* Al<sub>3</sub>Ir [P6<sub>3</sub>/mmc], iridium vacancy: DFT (r2SCAN) (remark: not checked against measurements; its lowest form is Al vacancy plus Al on Ir's site; a lower path may exist; may depend on the cell's size; may not be converged with the cell's size; uses lower magnetic states in which it wasn't relaxed; the crystal distorts easily, so it may depend on the cell) migration volume (along c) -4.5 Å³, Vineyard attempt frequency (along c) 730 THz, magnitude of the saddle's imaginary frequency (along c) 1.4 THz